Compound  Space group  Case  Method  Result
trigonal AlGeP  P3m1, No. 156  Si incorporated on the P sublattice  the study of a defect (r2SCAN, against HSE06's band edges)  defect's formation energy in mid-gap, under the growth that favours it 0.21 eV
triclinic MgZn2In3Al4SnSbN12  P1, No. 1  vacant N site  the study of a defect (r2SCAN, against HSE06's band edges)  defect's formation energy in mid-gap, under the growth that favours it 1.41 eV
orthorhombic CaGeOSe2  P212121, No. 19  As incorporated on the Se sublattice  the study of a defect (r2SCAN+rVV10, against HSE06's band edges, with one trapped carrier's self-interaction removed)  defect's formation energy in mid-gap, under the growth that favours it 1.63 eV
tetragonal LiCuMgSnS4  I-4, No. 82  Ni incorporated on the Cu sublattice  the study of a defect (r2SCAN, against HSE06's band edges)  defect's formation energy in mid-gap, under the growth that favours it 0.71 eV
orthorhombic lithium barium aluminum telluride LiBaAlTe3  Cmcm, No. 63  H interstitial  the study of a defect (r2SCAN, against HSE06's band edges)  defect's formation energy in mid-gap, under the growth that favours it 1.35 eV; formation energy of interstitial H⁺ at the valence-band top 0.52 eV
rhombohedral Ag3TaTe3Se  R3m, No. 160  H interstitial  the study of a defect (r2SCAN, against HSE06's band edges)  defect's formation energy in mid-gap, under the growth that favours it 1.82 eV
Li2Mg5In2O9  Cm  Li vacancy  the study of a defect (r2SCAN+rVV10, against HSE06's band edges, with one trapped carrier's self-interaction removed)  defect's formation energy in mid-gap, under the growth that favours it 1.20 eV
monoclinic mercury beryllium telluride HgBe4Te5  C2, No. 5  H interstitial  the study of a defect (r2SCAN, against HSE06's band edges)  defect's formation energy in mid-gap, under the growth that favours it 1.49 eV
orthorhombic Be4SiN4  Pnnm, No. 58  Cu interstitial  the study of a defect (r2SCAN, against HSE06's band edges, with one trapped carrier's self-interaction removed)  defect's formation energy in mid-gap, under the growth that favours it 4.99 eV; mid-gap cost of interstitial Cu from its element 4.99 eV
Mg18GeSe6S13  R3  P on S's site  the study of a defect (r2SCAN+rVV10, against HSE06's band edges, with one trapped carrier's self-interaction removed)  defect's formation energy in mid-gap, under the growth that favours it 1.26 eV
triclinic YBiAlRhO6  P-1, No. 2  Na interstitial  the study of a defect (r2SCAN, against HSE06's band edges)  defect's formation energy in mid-gap, under the growth that favours it 4.88 eV; mid-gap cost of interstitial Na from its element 2.57 eV
monoclinic P4O6  P21/m, No. 11  F incorporated on the O sublattice  the study of a defect (r2SCAN+rVV10, against HSE06's band edges)  defect's formation energy in mid-gap, under the growth that favours it 0.85 eV